Computed values

## the gas-phase dissociative ionization e⁻ + WCl5(SMe) → WCl4(SMe)⁺ + Cl + 2 e⁻
ωB97M-V//ωB97X-D3(BJ) results
remark: not checked against measurements
thermodynamic energy threshold E$_{thr}$ at 0 K: 10.05 eV

## SnZr$_{2}$C MAX phase, r2SCAN structure
PBEsol + Boltzmann transport with a constant mean free path results
remark: the same calculation in r2SCAN missed its lab check; a component's sign depends on the scattering that is assumed
295 K ordinary Hall coeff. (low field, B along a, − for electrons, + for holes): -1.96 ×10⁻¹⁰ m³/C
low-field ordinary Hall coefficient R$_{H}$ at 295 K for B ∥ c: -1.67 ×10⁻¹⁰ m³/C
direction-averaged ordinary low-field Hall coefficient R$_{H}$ at 295 K (negative for electrons): -1.86 ×10⁻¹⁰ m³/C

## Cu$_{3}$AsS$_{4}$ (P$\bar{4}$3m, no. 215), r2SCAN structure
r2SCAN meta-GGA results
specific Sharvin conductance, (001) plane: 0.180 ×10¹⁵ S/m²
specific Sharvin conductance, (110) plane: 0.184 ×10¹⁵ S/m²
specific Sharvin conductance, (111) plane: 0.180 ×10¹⁵ S/m²

## N$_{2}$ adsorbate on a hydroxylated monoclinic HfO$_{2}$($\bar{1}$11) surface with terminal and bridging OH coverages of 2.3 and 2.3 per nm², respectively, coverage 0.76 per nm², intact
r²SCAN+rVV10 results
remark: not checked against measurements
adsorption energy (negative if bound): -0.39 eV

## single Cu adatom on Cu(111) with 25% of the surface-layer atoms replaced by Bi
r²SCAN+rVV10 results
remark: not checked against measurements; the added element's arrangement is assumed
adatom migration barrier for hopping in the most favourable direction: 0.406 eV
energy barrier for the exchange mechanism with a surface atom: 0.705 eV

## CuAu-I ordered In$_{0.5}$Ga$_{0.5}$As, technetium-on-gallium substitution, net spin 1 μB at charge +1 and 0 μB at charge 0
DD-r²SCAN results
remark: such values missed their lab check
lattice relaxation energy in charge state +1, starting from the relaxed structure of charge state 0: 0.07 eV
HR factor, q = +1, starting at the q = 0 geometry: 3.4
effective vibrational energy ħΩ of the charge +1 state along the +1/0 configuration coordinate: 18 meV
lattice relaxation energy in charge state 0, starting from the relaxed structure of charge state +1: 0.07 eV
HR factor, q = 0, starting at the q = +1 geometry: 3.4
effective vibrational energy ħΩ of the charge 0 state along the +1/0 configuration coordinate: 19 meV

## the gas-phase reaction Zr(OiPr)4 → Zr(OiPr)3 + OiPr
a collision-limit estimate on ωB97M-V//PBE0-D3(BJ) results
remark: not checked against measurements
log10 of an upper bound on the high-pressure rate constant in s⁻¹ at 200 °C: -32.6
log10 of an upper bound on the high-pressure rate constant in s⁻¹ at 300 °C: -23.3
log10 of an upper bound on the high-pressure rate constant in s⁻¹ at 400 °C: -16.7

## Ta (Im$\bar{3}$m, no. 229), boron interstitial defect, in the lowest form on its migration path
DFT (PBEsol) results
remark: this method missed its lab check
lowest eigenvalue of the elastic dipole tensor (positive for lattice expansion): 9.5 eV
second-largest principal component of the elastic dipole tensor (positive if the defect expands the lattice): 9.5 eV
largest eigenvalue of the defect force-dipole tensor (positive when the defect expands the lattice): 19.4 eV

## H substituting for O in a stack of amorphous SiO$_{2}$ sandwiched between Ru(0001) electrodes, with 1.1 nm⁻² of excess O, 1.3 Å from the electrode's outer plane at interface 1, at a site bonded to 1 Ru + 1 Si, 10.5×10¹³ per cm²
LAK results
remark: one site in one model; the defect moves or rebonds away from this site
electron transfer to the electrode from the defect (QTAIM/Bader), number of electrons: 0.25
net Bader charge of the H atom: -0.33 e

## isolated Ni atom on suspended pristine single-layer h-BN, where it lands
r²SCAN+rVV10 results
remark: this method missed its lab check
distance from the sheet's mid-plane: 1.80 angstrom

## c-[C(CHC)CHCHCHCH]* → CHCHCHCHCCHC* on Rh(111)
harmonic transition-state theory on rev-vdW-DF2 results
remark: this method missed its lab check on barriers
log₁₀ of the forward rate constant k$_{f}$ (s⁻¹) at 200 °C: 1.5
log₁₀ of the forward rate constant k$_{f}$ (s⁻¹) at 300 °C: 3.5
log₁₀ of the forward rate constant k$_{f}$ (s⁻¹) at 400 °C: 4.9
300 °C reverse rate constant, log10(k/s⁻¹): 5.7

## Si$_{3}$N$_{4}$/Al$_{0.25}$Ga$_{0.75}$N system (polar Al$_{0.25}$Ga$_{0.75}$N orientations), Ga atom (bonded to 4 N at 1.94 to 1.97 Å; 5.8 Å into the Al0.25Ga0.75N from the interface at the metal face (0001) of Al0.25Ga0.75N) in a stack
HSE06 hybrid DFT results
remark: one small model of the interface
ground-state intrinsic atomic orbital charge q$_{IAO}$ of Ga: 0.85 e

## densified non-crystalline SiO$_{2}$, one CO molecule
rev-vdW-DF2 on r²SCAN+rVV10 geometries results
remark: not checked against measurements; the glass is a bond-switching model
gas permeation barrier, taken as the maximum insertion energy along the easiest path through the glass with respect to the free gas (median of 5 supercells): 1.98 eV
median E$_{a}$ for diffusion (highest transition state on the easiest route through the glass vs. the most stable site, n = 5 cells): 2.00 eV

## clean (111) surface of iridium, Cl atom (in Cl2Ti; bonded to Ti) of the adsorbed product of the step TiCl3* → TiCl2* + Cl* (earlier: TiCl4 dissociates at its bond to Cl), coverage 0.98 per nm²
r²SCAN+rVV10 results
remark: the product may have lower forms
bonded Cl–Ti distance: 2.22 angstrom
height z (z = 0 at the top heavy atom of the adsorbate-free surface): 3.5 angstrom

## Mo$_{2}$Lu$_{2}$C$_{3}$ (C2/m, no. 12), r2SCAN structure, axes b < c < a
HSE06 + Boltzmann transport with a constant mean free path results
remark: the same calculation in r2SCAN missed its lab check; the mean Hall coefficient's sign depends on the scattering that is assumed; so anisotropic that a polycrystal's value can lie far from the mean
direction-averaged ordinary low-field Hall coefficient R$_{H}$ at 295 K (negative for electrons): 1.16 ×10⁻¹⁰ m³/C

## clean (0001) surface of ruthenium, surface Ru atom (bonded to 9 Ru, and to Xe of the adsorbate; level with the adsorbate-free surface's top heavy atom) beside reacted XeF2 (split into Xe (on Ru) and 2 × F (on Ru)), coverage 0.99 per nm²
r²SCAN on r²SCAN+rVV10 geometries results
remark: other products may be lower
Bader charge on Ru in the ground state: -0.01 e
net Bader charge of the core-ionized ruthenium atom, core-hole charge included: -0.28 e

## second intermediate in the aqueous cleavage of the Si-Si bond of Si(SiH3)(SnH3)(OH)-SiH3 (a cluster model of SiGeSn) by OH⁻, 3 further explicit waters, etchant at 1 mol/L, associative path; at this point: with the bond broken and a new group on the center
B3LYP-D4/C-PCM results
distance between the central Si and the leaving Si: 4.057 angstrom

## clean a-InGaZnO$_{4}$ slab, C atom (in C6H18N3Si; bonded to 3 H and N; C-N 1.45 Å; one of 5 alike) of reacted SiH(NMe2)3 (split into C6H18N3Si (on O and Zn) and H (on Ga)), coverage 0.86 per nm²
r²SCAN ΔSCF on r²SCAN+rVV10 geometries results
remark: not checked against measurements; one small patch, and a learned potential made the glass; other products may be lower
C 1s XPS chemical shift vs. gas-phase SiH[N(CH3)2]3 (C bonded to 3 H and N): 0.60 eV
initial-state contribution to the C 1s core-level shift relative to C bonded to 3 H and N in gas-phase SiH(NMe2)3: 1.36 eV
final-state (screening) part of the C 1s shift (relative to C bonded to 3 H and N in gaseous SiH(NMe2)3): -0.76 eV

## aluminum and scandium co-doped monoclinic HfO$_{2}$ (P21/c) on 6.25% and 6.25% of cation sites respectively, with 3.12% of O sites vacant for charge compensation, stress-free, one quasi-random Hf28Al2Sc2O62 cell
HSE06 on r²SCAN+rVV10 geometries results
remark: not checked against measurements
calculated band-gap energy (counting any defect levels): 5.30 eV

## (100) face of β-ZrF$_{4}$, ligand transfer F* + HCl → Cl* + HF, which hands Cl to a top Zr atom (originally bonded to 6 F), 1.54 nm² cell
RPBE//r²SCAN+rVV10 results
remark: r2SCAN+rVV10 missed its lab check on barriers; a barrierless path may exist
energy barrier from the adsorbed state: 0.34 eV
transition-state energy relative to the separated reactants: 0.53 eV
reverse activation energy from the adsorbed products: 0.09 eV
highest overall barrier between any state and a later state, with the desorption step counted: 0.53 eV

## WSi$_{2}$ (I4/mmm, no. 139), free-standing 1.26 nm diameter [110] nanowire, 42 atoms per repeat, as W14Si28, 300 K, current along the wire, by projection on atomic spheres
r2SCAN meta-GGA results
remark: magnetic here, unlike the bulk, perhaps spuriously; functionals differ widely on its moments; its moments gain little, and may vanish with more k-points; the k-mesh may miscount a channel
proportion of the total ballistic conductance G$_{bal}$ on atoms with reduced coordination: 81.0 %

## gaseous Ga(SiMe3)Cl2, name: dichloro(trimethylsilyl)gallium
PBE0-D3(BJ)//ωB97X-D3(BJ) results
remark: not checked against measurements
vertical ionisation energy (VIE): 9.39 eV
adiabatic IE: 8.65 eV
vertical first electron affinity: 0.30 eV
adiabatic electron affinity: 1.19 eV
vertical detachment energy (VDE) of the anion: 2.21 eV

## amorphous In-Ga oxide (In:Ga = 1:5), O atom (bonded to 3 Ga; 3.57 Å from the defect) at interstitial H (charge -1; as a hydroxyl; nearest metals Ga at 2.4 Å, Ga at 2.7 Å, In at 2.7 Å, Ga at 2.9 Å and Ga at 3.6 Å)
r2SCAN meta-GGA results
remark: such values missed their lab check; a learned potential made the glass; metals trap two of the electrons, and in HSE06 such forms are almost never as stable as charge +1; includes a lasting rearrangement of the glass
¹⁷O quadrupolar coupling constant C_Q: 4.42 MHz
asymmetry parameter of the nuclear quadrupole interaction: 0.56

## the gas-phase dissociative electron attachment e⁻ + Ti(NMe2) → Ti + NMe2⁻
PBE0-D3(BJ)//ωB97X-D3(BJ) results
remark: not checked against measurements; a ground state's spin is unsure
thermodynamic energy threshold E$_{thr}$ at 0 K: 2.70 eV